Within G0W0 with the Bethe-Salpeter equation (from r2SCAN), potassium germanium trichloride (space group P2<sub>1</sub>/m, No. 11) is found to have a computed G0W0+BSE optical gap of 4.87 eV, a lowest zero-momentum exciton energy E<sub>X</sub> (G0W0/BSE) of 4.89 eV and a computed exciton binding energy E<sub>b</sub> accounted for in the optical band gap of 1.14 eV.
BiMg<sub>2</sub>AlO<sub>6</sub> (space group C2/m, No. 12) was studied in r2SCAN, where its computed band gap equals 1.6 eV.
Within AFQMC on cohesion (against r2SCAN), monocalcium aluminate (space group P2<sub>1</sub>/m, No. 11) is found to have an auxiliary-field quantum Monte Carlo correction to the cohesive energy of -0.06 eV atom⁻¹.
Within r2SCAN, ZrMn<sub>2</sub>Ge<sub>2</sub> (space group I4/mmm, No. 139) is found to have a volumetric mass density of 7.35 g/cc, a formation energy ΔE<sub>cp</sub> relative to the most competing phases of 69 meV per atom, an E<sub>coh</sub> per atom of 4.40 eV atom⁻¹ and a density of states at the Fermi level of 0.47 per eV per atom.